Relaxed structures from a DFT study of these cases:
- RuO4 adsorbed on β-Si3N4(0001) with 6.0 Cl and 6.0 NH per nm²
- the reaction Cl* + RuO4 → RuO4Cl* (bound by one of its O in the place of that Cl) on β-Si3N4(0001) with 6.0 Cl and 6.0 NH per nm²
- the reaction N-H* + RuO4 → N-RuO3(OH)* on β-Si3N4(0001) with 6.0 Cl and 6.0 NH per nm²

They can include metastable forms and reference structures, such as a clean host or a free molecule. Learned potentials proposed many of the starting structures, and made any amorphous part.

A slab (Cl9H27N60O4RuSi45), relaxed in r2SCAN+rVV10 with the first 60 atoms held:
146
Lattice="13.1581 0 0 -6.5791 11.3953 0 0 0 25" pbc="T T F"
H 10.907 0.976 6
H 6.859 1.361 6
H 1.971 1.461 6
H 4.328 4.775 6
H 0.28 5.159 6
H 8.55 5.26 6
H -2.251 8.573 6
H 6.859 8.958 6
H 1.971 9.058 6
H 4.546 1.866 6.36
H -0.657 2.727 6.36
H 9.268 3.005 6.359
H -2.033 5.664 6.36
H 5.922 6.525 6.36
H 2.69 6.803 6.359
H 4.546 9.463 6.36
H -0.657 10.323 6.36
H -3.89 10.602 6.359
N 8.772 0 7.197
Si 10.487 0.212 7.197
Si 7.731 1.378 7.197
Si 1.52 2.207 7.197
N -0.203 2.392 7.197
N 4.609 2.426 7.197
N 8.752 2.779 7.197
N 2.193 3.798 7.197
Si 3.908 4.011 7.197
Si 1.152 5.177 7.197
Si 8.099 6.006 7.197
N -1.97 6.225 7.197
N 6.376 6.19 7.197
N 2.173 6.577 7.197
N -4.386 7.597 7.197
Si -2.672 7.809 7.197
Si 7.731 8.975 7.197
Si 1.52 9.804 7.197
N -0.203 9.989 7.197
N 4.609 10.023 7.197
N -4.406 10.375 7.197
N 4.386 0 8.649
N 10.985 1.02 8.649
N 1.97 1.372 8.649
N 6.782 1.406 8.649
Si 5.059 1.591 8.649
Si -1.152 2.42 8.649
Si 9.251 3.586 8.649
N -2.193 3.798 8.649
N 4.406 4.818 8.649
N 0.203 5.205 8.649
N 8.549 5.171 8.649
Si -1.52 5.39 8.649
Si 5.427 6.218 8.649
Si 2.672 7.384 8.649
N 4.386 7.597 8.649
N -2.173 8.617 8.649
N 1.97 8.969 8.649
N 6.782 9.003 8.649
Si 5.059 9.188 8.649
Si -1.152 10.017 8.649
Si -3.908 11.183 8.649
N 8.772 0 10.105
Si 10.489 0.205 10.098
Si 7.735 1.384 10.098
Si 1.513 2.209 10.098
N -0.214 2.388 10.097
N 4.617 2.418 10.099
N 8.754 2.79 10.097
N 2.193 3.798 10.105
Si 3.91 4.004 10.099
Si 1.157 5.182 10.098
Si 8.091 6.008 10.098
N -1.962 6.218 10.097
N 6.364 6.187 10.098
N 2.176 6.588 10.098
N -4.386 7.597 10.105
Si -2.67 7.803 10.098
Si 7.736 8.981 10.099
Si 1.513 9.806 10.099
N -0.215 9.985 10.098
N 4.618 10.015 10.098
N -4.404 10.387 10.098
N 4.386 0 11.648
N 10.969 1.025 11.55
N 1.982 1.383 11.551
N 6.786 1.39 11.551
Si 5.069 1.587 11.559
Si -1.161 2.413 11.555
Si 9.249 3.598 11.555
N -2.193 3.799 11.642
N 4.389 4.823 11.552
N 0.207 5.189 11.55
N 8.561 5.182 11.55
Si -1.509 5.385 11.555
Si 5.419 6.211 11.558
Si 2.67 7.396 11.558
N 4.386 7.597 11.648
N -2.189 8.622 11.551
N 1.983 8.981 11.551
N 6.786 8.986 11.552
Si 5.07 9.184 11.558
Si -1.16 10.01 11.559
Si -3.91 11.193 11.559
N -0.144 2.398 12.919
N 4.575 2.479 12.924
N 8.726 2.724 12.919
N 6.437 6.189 12.923
N -2.004 6.274 12.919
N 2.142 6.524 12.923
N -0.141 9.992 12.924
N 4.579 10.077 12.923
N -4.434 10.32 12.924
Si 10.466 0.22 12.993
Si 7.739 1.357 12.99
Si 1.534 2.226 12.99
Si 3.886 4.019 12.995
Si 1.155 5.156 12.993
Si 8.115 6.019 12.993
Si -2.695 7.813 12.99
Si 7.735 8.953 12.995
Si 1.538 9.819 12.995
N 8.774 0 13.06
N 2.192 3.8 13.06
N 8.771 7.596 13.06
H 4.585 1.957 13.792
H -0.6 2.663 13.782
H 9.181 2.989 13.783
H -2.002 5.748 13.783
H 5.98 6.453 13.787
H 2.6 6.788 13.786
H 4.581 9.55 13.787
H -0.597 10.243 13.792
H -3.987 10.588 13.792
Cl 10.969 1.1 14.796
Cl 2.023 1.346 14.794
Cl 6.733 1.372 14.794
Cl 4.388 4.893 14.799
Cl 8.626 5.145 14.796
Cl 0.142 5.151 14.796
Cl -2.178 8.677 14.795
Cl 2.043 8.947 14.799
Cl 6.727 8.95 14.8
O 4.459 1.582 17.01
O -0.862 10.54 17.022
O -3.603 10.669 17.014
Ru 4.383 0.002 17.586
O 4.377 0.01 19.268

A slab (Cl9H27N60O4RuSi45), relaxed in r2SCAN+rVV10 with the first 60 atoms held:
146
Lattice="13.1581 0 0 -6.5791 11.3953 0 0 0 25" pbc="T T F"
H 10.907 0.976 6
H 6.859 1.361 6
H 1.971 1.461 6
H 4.328 4.775 6
H 0.28 5.159 6
H 8.55 5.26 6
H -2.251 8.573 6
H 6.859 8.958 6
H 1.971 9.058 6
H 4.546 1.866 6.36
H -0.657 2.727 6.36
H 9.268 3.005 6.359
H -2.033 5.664 6.36
H 5.922 6.525 6.36
H 2.69 6.803 6.359
H 4.546 9.463 6.36
H -0.657 10.323 6.36
H -3.89 10.602 6.359
N 8.772 0 7.197
Si 10.487 0.212 7.197
Si 7.731 1.378 7.197
Si 1.52 2.207 7.197
N -0.203 2.392 7.197
N 4.609 2.426 7.197
N 8.752 2.779 7.197
N 2.193 3.798 7.197
Si 3.908 4.011 7.197
Si 1.152 5.177 7.197
Si 8.099 6.006 7.197
N -1.97 6.225 7.197
N 6.376 6.19 7.197
N 2.173 6.577 7.197
N -4.386 7.597 7.197
Si -2.672 7.809 7.197
Si 7.731 8.975 7.197
Si 1.52 9.804 7.197
N -0.203 9.989 7.197
N 4.609 10.023 7.197
N -4.406 10.375 7.197
N 4.386 0 8.649
N 10.985 1.02 8.649
N 1.97 1.372 8.649
N 6.782 1.406 8.649
Si 5.059 1.591 8.649
Si -1.152 2.42 8.649
Si 9.251 3.586 8.649
N -2.193 3.798 8.649
N 4.406 4.818 8.649
N 0.203 5.205 8.649
N 8.549 5.171 8.649
Si -1.52 5.39 8.649
Si 5.427 6.218 8.649
Si 2.672 7.384 8.649
N 4.386 7.597 8.649
N -2.173 8.617 8.649
N 1.97 8.969 8.649
N 6.782 9.003 8.649
Si 5.059 9.188 8.649
Si -1.152 10.017 8.649
Si -3.908 11.183 8.649
N 8.771 0 10.107
Si 10.49 0.205 10.099
Si 7.733 1.387 10.101
Si 1.511 2.208 10.099
N -0.215 2.387 10.096
N 4.616 2.416 10.097
N 8.755 2.789 10.097
N 2.19 3.797 10.105
Si 3.91 4.001 10.094
Si 1.156 5.184 10.1
Si 8.092 6.008 10.098
N -1.958 6.22 10.096
N 6.367 6.192 10.097
N 2.172 6.59 10.098
N -4.385 7.599 10.102
Si -2.668 7.804 10.098
Si 7.735 8.981 10.1
Si 1.511 9.804 10.1
N -0.215 9.988 10.098
N 4.616 10.015 10.098
N -4.406 10.389 10.098
N 4.38 4.826 11.523
N 8.571 5.186 11.547
N -2.193 8.631 11.548
N 6.783 8.981 11.55
N 10.97 1.025 11.551
N 1.985 1.388 11.552
N 6.783 1.395 11.554
Si 5.065 1.601 11.569
Si -1.159 2.414 11.557
Si 9.251 3.599 11.556
N -2.19 3.8 11.643
N 0.209 5.188 11.553
Si -1.509 5.388 11.557
Si 5.415 6.202 11.558
Si 2.67 7.391 11.562
N 4.384 7.593 11.642
N 1.981 8.978 11.554
Si 5.066 9.179 11.558
Si -1.161 10.017 11.559
Si -3.911 11.196 11.559
N 4.385 0.009 11.651
N -0.136 2.397 12.917
N 4.563 2.499 12.928
N 8.729 2.723 12.918
N 6.438 6.179 12.923
N -2.005 6.287 12.913
N 2.133 6.526 12.933
N -0.142 9.994 12.921
N 4.575 10.073 12.92
N -4.439 10.317 12.918
Si 10.465 0.219 12.995
Si 7.736 1.358 12.996
Si 1.547 2.23 12.998
Si 3.897 4.068 13.003
Si 1.149 5.149 13.006
Si 8.117 6.018 12.996
Si -2.7 7.824 12.99
Si 7.726 8.948 12.999
Si 1.538 9.819 12.999
N 8.772 0 13.057
N 2.199 3.806 13.089
N 8.768 7.596 13.053
H 4.546 1.972 13.793
H -0.595 2.652 13.782
H 9.176 2.997 13.784
H -1.988 5.767 13.781
H 5.928 6.23 13.8
H 2.593 6.78 13.801
H 4.596 9.552 13.788
H -0.602 10.24 13.789
H -4.005 10.597 13.788
O 4.394 4.985 14.232
Cl 10.974 1.098 14.792
Cl 2.033 1.332 14.79
Cl 6.726 1.361 14.792
Cl 0.088 5.13 14.777
Cl 8.647 5.14 14.786
Cl -2.198 8.699 14.791
Cl 2.042 8.943 14.796
Cl 6.722 8.95 14.796
O 4.293 3.255 16.128
Ru 4.325 4.945 16.211
O 2.827 5.752 16.177
O 5.705 5.921 16.174
Cl 4.364 4.877 18.507

A slab (Cl9H27N60O4RuSi45), relaxed in r2SCAN+rVV10 with the first 60 atoms held:
146
Lattice="13.1581 0 0 -6.5791 11.3953 0 0 0 25" pbc="T T F"
H 10.907 0.976 6
H 6.859 1.361 6
H 1.971 1.461 6
H 4.328 4.775 6
H 0.28 5.159 6
H 8.55 5.26 6
H -2.251 8.573 6
H 6.859 8.958 6
H 1.971 9.058 6
H 4.546 1.866 6.36
H -0.657 2.727 6.36
H 9.268 3.005 6.359
H -2.033 5.664 6.36
H 5.922 6.525 6.36
H 2.69 6.803 6.359
H 4.546 9.463 6.36
H -0.657 10.323 6.36
H -3.89 10.602 6.359
N 8.772 0 7.197
Si 10.487 0.212 7.197
Si 7.731 1.378 7.197
Si 1.52 2.207 7.197
N -0.203 2.392 7.197
N 4.609 2.426 7.197
N 8.752 2.779 7.197
N 2.193 3.798 7.197
Si 3.908 4.011 7.197
Si 1.152 5.177 7.197
Si 8.099 6.006 7.197
N -1.97 6.225 7.197
N 6.376 6.19 7.197
N 2.173 6.577 7.197
N -4.386 7.597 7.197
Si -2.672 7.809 7.197
Si 7.731 8.975 7.197
Si 1.52 9.804 7.197
N -0.203 9.989 7.197
N 4.609 10.023 7.197
N -4.406 10.375 7.197
N 4.386 0 8.649
N 10.985 1.02 8.649
N 1.97 1.372 8.649
N 6.782 1.406 8.649
Si 5.059 1.591 8.649
Si -1.152 2.42 8.649
Si 9.251 3.586 8.649
N -2.193 3.798 8.649
N 4.406 4.818 8.649
N 0.203 5.205 8.649
N 8.549 5.171 8.649
Si -1.52 5.39 8.649
Si 5.427 6.218 8.649
Si 2.672 7.384 8.649
N 4.386 7.597 8.649
N -2.173 8.617 8.649
N 1.97 8.969 8.649
N 6.782 9.003 8.649
Si 5.059 9.188 8.649
Si -1.152 10.017 8.649
Si -3.908 11.183 8.649
N 8.772 0 10.104
Si 10.488 0.206 10.098
Si 7.735 1.383 10.098
Si 1.513 2.209 10.098
N -0.214 2.388 10.098
N 4.617 2.419 10.098
N 8.755 2.789 10.097
N 2.193 3.799 10.104
Si 3.909 4.004 10.098
Si 1.157 5.182 10.099
Si 8.092 6.008 10.098
N -1.961 6.217 10.098
N 6.365 6.187 10.098
N 2.176 6.588 10.098
N -4.386 7.597 10.104
Si -2.67 7.803 10.099
Si 7.736 8.98 10.098
Si 1.513 9.806 10.098
N -0.215 9.985 10.098
N 4.618 10.016 10.098
N -4.404 10.387 10.098
N 10.968 1.027 11.549
N 1.984 1.384 11.549
N 6.784 1.388 11.549
N 4.389 4.826 11.55
N 8.564 5.182 11.549
N 6.785 8.985 11.549
N 4.385 0 11.65
Si 5.068 1.587 11.557
Si -1.159 2.413 11.559
Si 9.249 3.596 11.557
N -2.192 3.798 11.65
N 0.207 5.187 11.551
Si -1.51 5.386 11.558
Si 5.419 6.212 11.557
Si 2.67 7.395 11.558
N 4.386 7.598 11.65
N -2.191 8.623 11.551
N 1.983 8.981 11.551
Si 5.069 9.186 11.559
Si -1.16 10.01 11.558
Si -3.911 11.192 11.559
N -0.139 2.388 12.924
N 4.58 2.482 12.921
N 8.718 2.725 12.921
N 6.439 6.188 12.921
N -1.998 6.279 12.923
N 2.14 6.525 12.923
N -0.142 9.986 12.923
N 4.58 10.081 12.924
N -4.441 10.321 12.924
Si 10.461 0.222 12.99
Si 7.732 1.356 12.992
Si 1.54 2.224 12.99
Si 3.887 4.021 12.992
Si 1.155 5.155 12.994
Si 8.118 6.019 12.992
Si -2.692 7.817 12.994
Si 7.735 8.949 12.99
Si 1.537 9.818 12.994
N 8.77 0 13.057
N 2.194 3.8 13.058
N -4.385 7.595 13.058
H 4.581 1.955 13.785
H -0.592 2.663 13.787
H 9.173 2.991 13.785
H -1.996 5.752 13.787
H 5.982 6.451 13.785
H 2.598 6.789 13.787
H 4.57 9.552 13.787
H -0.6 10.247 13.787
H -3.978 10.577 13.787
Cl 10.954 1.117 14.788
Cl 2.07 1.35 14.788
Cl 6.722 1.349 14.796
Cl 4.386 4.899 14.796
Cl 0.144 5.142 14.797
Cl 8.629 5.147 14.796
Cl -2.198 8.699 14.797
Cl 2.054 8.949 14.797
Cl 6.713 8.928 14.788
O -0.213 1.57 17.232
O 5.327 10.422 17.245
O -5.108 10.794 17.245
Ru 0.001 0.001 17.804
O 0 0.011 19.486

A slab (Cl9H27N60O4RuSi45), relaxed in r2SCAN+rVV10 with the first 60 atoms held:
146
Lattice="13.1581 0 0 -6.5791 11.3953 0 0 0 25" pbc="T T F"
H 10.907 0.976 6
H 6.859 1.361 6
H 1.971 1.461 6
H 4.328 4.775 6
H 0.28 5.159 6
H 8.55 5.26 6
H -2.251 8.573 6
H 6.859 8.958 6
H 1.971 9.058 6
H 4.546 1.866 6.36
H -0.657 2.727 6.36
H 9.268 3.005 6.359
H -2.033 5.664 6.36
H 5.922 6.525 6.36
H 2.69 6.803 6.359
H 4.546 9.463 6.36
H -0.657 10.323 6.36
H -3.89 10.602 6.359
N 8.772 0 7.197
Si 10.487 0.212 7.197
Si 7.731 1.378 7.197
Si 1.52 2.207 7.197
N -0.203 2.392 7.197
N 4.609 2.426 7.197
N 8.752 2.779 7.197
N 2.193 3.798 7.197
Si 3.908 4.011 7.197
Si 1.152 5.177 7.197
Si 8.099 6.006 7.197
N -1.97 6.225 7.197
N 6.376 6.19 7.197
N 2.173 6.577 7.197
N -4.386 7.597 7.197
Si -2.672 7.809 7.197
Si 7.731 8.975 7.197
Si 1.52 9.804 7.197
N -0.203 9.989 7.197
N 4.609 10.023 7.197
N -4.406 10.375 7.197
N 4.386 0 8.649
N 10.985 1.02 8.649
N 1.97 1.372 8.649
N 6.782 1.406 8.649
Si 5.059 1.591 8.649
Si -1.152 2.42 8.649
Si 9.251 3.586 8.649
N -2.193 3.798 8.649
N 4.406 4.818 8.649
N 0.203 5.205 8.649
N 8.549 5.171 8.649
Si -1.52 5.39 8.649
Si 5.427 6.218 8.649
Si 2.672 7.384 8.649
N 4.386 7.597 8.649
N -2.173 8.617 8.649
N 1.97 8.969 8.649
N 6.782 9.003 8.649
Si 5.059 9.188 8.649
Si -1.152 10.017 8.649
Si -3.908 11.183 8.649
N 8.772 0.001 10.104
Si 10.489 0.205 10.1
Si 7.735 1.385 10.1
Si 1.51 2.205 10.103
N -0.215 2.387 10.098
N 4.614 2.415 10.096
N 8.756 2.789 10.097
N 2.189 3.797 10.12
Si 3.911 4.001 10.095
Si 1.154 5.187 10.103
Si 8.093 6.008 10.099
N -1.957 6.218 10.097
N 6.368 6.192 10.096
N 2.17 6.59 10.095
N -4.384 7.598 10.102
Si -2.668 7.803 10.099
Si 7.735 8.98 10.1
Si 1.511 9.806 10.1
N -0.216 9.987 10.098
N 4.617 10.015 10.097
N -4.407 10.39 10.098
N 4.381 4.827 11.523
N 8.568 5.184 11.55
N -2.193 8.627 11.548
N 1.979 8.978 11.55
N 6.781 8.979 11.549
N 10.974 1.022 11.553
N 1.986 1.388 11.557
N 6.785 1.391 11.551
Si 5.068 1.597 11.566
Si -1.158 2.412 11.559
Si 9.249 3.597 11.559
N -2.19 3.797 11.646
N 0.21 5.194 11.558
Si -1.511 5.387 11.559
Si 5.414 6.206 11.553
Si 2.668 7.394 11.556
N 4.381 7.594 11.636
Si 5.066 9.18 11.557
Si -1.161 10.014 11.559
Si -3.91 11.192 11.56
N 4.385 0.006 11.652
N -0.132 2.405 12.92
N 4.577 2.501 12.925
N 8.723 2.722 12.921
N 6.428 6.174 12.921
N -2.02 6.281 12.912
N 2.148 6.524 12.926
N -0.142 9.989 12.921
N 4.577 10.07 12.922
N -4.436 10.308 12.914
Si 10.467 0.215 12.995
Si 7.737 1.351 12.993
Si 1.546 2.219 13.009
Si 3.915 4.065 13.004
Si 1.15 5.164 13.009
Si 8.106 6.016 12.996
Si -2.707 7.821 12.988
Si 7.722 8.946 12.999
Si 1.538 9.814 12.998
N 2.205 3.807 13.119
N 8.76 7.592 13.054
N 2.196 11.391 13.053
H 4.588 1.976 13.791
H -0.591 2.68 13.78
H 9.175 2.988 13.787
H -2.024 5.755 13.776
H 5.905 6.183 13.791
H 2.698 6.72 13.755
H 4.584 9.542 13.786
H -0.599 10.245 13.787
H -3.987 10.575 13.781
O 4.385 4.981 14.248
Cl 10.975 1.099 14.79
Cl 2.035 1.294 14.782
Cl 6.726 1.329 14.791
Cl 8.603 5.141 14.799
Cl 0.074 5.169 14.768
Cl -2.203 8.696 14.79
Cl 2.046 8.938 14.792
Cl 6.722 8.952 14.799
O 2.661 4.094 15.945
Ru 4.155 4.847 16.223
O 4.334 6.529 16.19
O 5.465 3.782 16.312
Cl 3.852 4.868 18.497

A slab (Cl9H27N60O4RuSi45), relaxed in r2SCAN+rVV10 with the first 60 atoms held:
146
Lattice="13.1581 0 0 -6.5791 11.3953 0 0 0 25" pbc="T T F"
H 10.907 0.976 6
H 6.859 1.361 6
H 1.971 1.461 6
H 4.328 4.775 6
H 0.28 5.159 6
H 8.55 5.26 6
H -2.251 8.573 6
H 6.859 8.958 6
H 1.971 9.058 6
H 4.546 1.866 6.36
H -0.657 2.727 6.36
H 9.268 3.005 6.359
H -2.033 5.664 6.36
H 5.922 6.525 6.36
H 2.69 6.803 6.359
H 4.546 9.463 6.36
H -0.657 10.323 6.36
H -3.89 10.602 6.359
N 8.772 0 7.197
Si 10.487 0.212 7.197
Si 7.731 1.378 7.197
Si 1.52 2.207 7.197
N -0.203 2.392 7.197
N 4.609 2.426 7.197
N 8.752 2.779 7.197
N 2.193 3.798 7.197
Si 3.908 4.011 7.197
Si 1.152 5.177 7.197
Si 8.099 6.006 7.197
N -1.97 6.225 7.197
N 6.376 6.19 7.197
N 2.173 6.577 7.197
N -4.386 7.597 7.197
Si -2.672 7.809 7.197
Si 7.731 8.975 7.197
Si 1.52 9.804 7.197
N -0.203 9.989 7.197
N 4.609 10.023 7.197
N -4.406 10.375 7.197
N 4.386 0 8.649
N 10.985 1.02 8.649
N 1.97 1.372 8.649
N 6.782 1.406 8.649
Si 5.059 1.591 8.649
Si -1.152 2.42 8.649
Si 9.251 3.586 8.649
N -2.193 3.798 8.649
N 4.406 4.818 8.649
N 0.203 5.205 8.649
N 8.549 5.171 8.649
Si -1.52 5.39 8.649
Si 5.427 6.218 8.649
Si 2.672 7.384 8.649
N 4.386 7.597 8.649
N -2.173 8.617 8.649
N 1.97 8.969 8.649
N 6.782 9.003 8.649
Si 5.059 9.188 8.649
Si -1.152 10.017 8.649
Si -3.908 11.183 8.649
Si 10.491 0.203 10.099
Si 7.739 1.385 10.097
Si 1.509 2.21 10.098
N -0.217 2.391 10.097
N 4.616 2.418 10.093
N 8.755 2.792 10.098
N 2.191 3.798 10.11
Si 3.909 4.002 10.095
Si 1.157 5.186 10.102
Si 8.087 6.008 10.101
N -1.958 6.217 10.1
N 6.362 6.188 10.102
N 2.175 6.59 10.099
N -4.387 7.597 10.104
Si -2.67 7.801 10.098
Si 7.735 8.981 10.1
Si 1.512 9.803 10.1
N -0.214 9.984 10.095
N 4.619 10.014 10.099
N -4.406 10.388 10.094
N 2.194 11.394 10.104
N 6.79 1.395 11.548
Si 5.076 1.586 11.55
N 4.392 4.811 11.541
Si -3.905 11.2 11.546
N 4.388 0.004 11.624
N 10.973 1.02 11.553
N 1.976 1.385 11.553
Si -1.168 2.416 11.553
Si 9.244 3.604 11.559
N -2.197 3.804 11.642
N 0.216 5.196 11.563
N 8.547 5.185 11.56
Si -1.505 5.388 11.562
Si 5.412 6.204 11.564
Si 2.671 7.395 11.562
N 4.386 7.595 11.638
N -2.191 8.619 11.55
N 1.974 8.976 11.554
N 6.789 8.993 11.556
Si 5.071 9.18 11.56
Si -1.165 10.01 11.55
N -0.15 2.413 12.915
N 4.57 2.46 12.918
N 8.725 2.727 12.922
N 6.415 6.194 12.945
N -2.005 6.278 12.925
N 2.17 6.517 12.934
N -0.152 10.008 12.913
N 4.571 10.063 12.927
N -4.401 10.316 12.906
Si 10.466 0.211 12.995
Si 7.74 1.356 12.99
Si 1.525 2.221 12.997
Si 3.898 4.011 12.99
Si 1.171 5.156 13.006
Si 8.095 6.026 13.005
Si -2.701 7.816 12.994
Si 7.743 8.968 12.998
Si 1.525 9.821 12.996
N 2.194 11.394 13.05
N 2.201 3.789 13.097
N 8.764 7.597 13.063
H 4.529 1.921 13.773
H -0.61 2.665 13.781
H 9.181 2.99 13.786
H -2.003 5.752 13.79
H 5.933 6.448 13.804
H 2.693 6.741 13.777
H 4.56 9.527 13.787
H -0.614 10.24 13.783
H -3.954 10.586 13.772
O 4.365 4.909 14.293
Cl 10.969 1.095 14.793
Cl 1.952 1.3 14.794
Cl 6.74 1.347 14.796
Cl 8.604 5.146 14.807
Cl 0.153 5.162 14.807
Cl -2.191 8.693 14.795
Cl 1.981 8.96 14.8
Cl 6.781 9.051 14.806
O 4.301 2.93 15.727
Cl 4.454 6.983 15.979
Ru 4.367 4.568 16.177
O 5.781 4.668 17.072
O 3.023 4.772 17.154

A slab (Cl9H27N60O4RuSi45), relaxed in r2SCAN+rVV10 with the first 60 atoms held:
146
Lattice="13.1581 0 0 -6.5791 11.3953 0 0 0 25" pbc="T T F"
H 10.907 0.976 6
H 6.859 1.361 6
H 1.971 1.461 6
H 4.328 4.775 6
H 0.28 5.159 6
H 8.55 5.26 6
H -2.251 8.573 6
H 6.859 8.958 6
H 1.971 9.058 6
H 4.546 1.866 6.36
H -0.657 2.727 6.36
H 9.268 3.005 6.359
H -2.033 5.664 6.36
H 5.922 6.525 6.36
H 2.69 6.803 6.359
H 4.546 9.463 6.36
H -0.657 10.323 6.36
H -3.89 10.602 6.359
N 8.772 0 7.197
Si 10.487 0.212 7.197
Si 7.731 1.378 7.197
Si 1.52 2.207 7.197
N -0.203 2.392 7.197
N 4.609 2.426 7.197
N 8.752 2.779 7.197
N 2.193 3.798 7.197
Si 3.908 4.011 7.197
Si 1.152 5.177 7.197
Si 8.099 6.006 7.197
N -1.97 6.225 7.197
N 6.376 6.19 7.197
N 2.173 6.577 7.197
N -4.386 7.597 7.197
Si -2.672 7.809 7.197
Si 7.731 8.975 7.197
Si 1.52 9.804 7.197
N -0.203 9.989 7.197
N 4.609 10.023 7.197
N -4.406 10.375 7.197
N 4.386 0 8.649
N 10.985 1.02 8.649
N 1.97 1.372 8.649
N 6.782 1.406 8.649
Si 5.059 1.591 8.649
Si -1.152 2.42 8.649
Si 9.251 3.586 8.649
N -2.193 3.798 8.649
N 4.406 4.818 8.649
N 0.203 5.205 8.649
N 8.549 5.171 8.649
Si -1.52 5.39 8.649
Si 5.427 6.218 8.649
Si 2.672 7.384 8.649
N 4.386 7.597 8.649
N -2.173 8.617 8.649
N 1.97 8.969 8.649
N 6.782 9.003 8.649
Si 5.059 9.188 8.649
Si -1.152 10.017 8.649
Si -3.908 11.183 8.649
N 8.772 0 10.105
Si 10.489 0.206 10.099
Si 7.735 1.384 10.099
Si 1.512 2.209 10.098
N -0.215 2.389 10.098
N 4.617 2.418 10.098
N 8.754 2.79 10.097
N 2.193 3.798 10.107
Si 3.91 4.004 10.098
Si 1.157 5.183 10.098
Si 8.092 6.007 10.098
N -1.962 6.217 10.097
N 6.365 6.187 10.097
N 2.177 6.588 10.098
N -4.386 7.597 10.105
Si -2.67 7.803 10.098
Si 7.735 8.981 10.098
Si 1.513 9.806 10.099
N -0.214 9.987 10.098
N 4.617 10.015 10.098
N -4.403 10.387 10.097
N 4.389 4.824 11.55
N 0.206 5.188 11.55
N 4.386 0 11.648
N 10.969 1.026 11.551
N 1.983 1.384 11.55
N 6.786 1.39 11.551
Si 5.069 1.588 11.558
Si -1.16 2.413 11.558
Si 9.248 3.596 11.558
N -2.193 3.798 11.647
N 8.561 5.181 11.55
Si -1.511 5.386 11.557
Si 5.419 6.212 11.557
Si 2.67 7.395 11.558
N 4.386 7.597 11.648
N -2.189 8.622 11.55
N 1.983 8.98 11.551
N 6.785 8.987 11.55
Si 5.069 9.185 11.558
Si -1.159 10.01 11.558
Si -3.909 11.193 11.557
N -0.141 2.394 12.922
N 4.576 2.48 12.922
N 8.721 2.724 12.922
N 6.439 6.193 12.92
N -2.004 6.278 12.92
N 2.143 6.522 12.922
N -0.141 9.989 12.922
N 4.578 10.078 12.922
N -4.435 10.319 12.921
Si 10.465 0.221 12.995
Si 7.734 1.356 12.994
Si 1.537 2.221 12.992
Si 3.887 4.02 12.992
Si 1.155 5.155 12.992
Si 8.117 6.021 12.992
Si -2.694 7.818 12.992
Si 7.734 8.952 12.993
Si 1.538 9.819 12.994
N 8.772 0 13.062
N 2.193 3.798 13.07
N -4.386 7.597 13.061
H 4.579 1.955 13.788
H -0.596 2.657 13.787
H 9.178 2.988 13.786
H -2.015 5.747 13.782
H 5.985 6.472 13.781
H 2.599 6.784 13.787
H 4.576 9.549 13.786
H -0.597 10.254 13.786
H -3.968 10.574 13.781
Cl 10.969 1.101 14.796
Cl 2.049 1.333 14.788
Cl 6.72 1.353 14.796
Cl 4.4 4.909 14.787
Cl 8.627 5.146 14.796
Cl 0.129 5.156 14.787
Cl -2.191 8.697 14.796
Cl 2.048 8.941 14.796
Cl 6.722 8.947 14.796
O 3.49 2.893 17.268
O 0.755 3.141 17.273
O 2.339 5.387 17.274
Ru 2.195 3.806 17.835
O 2.197 3.803 19.517
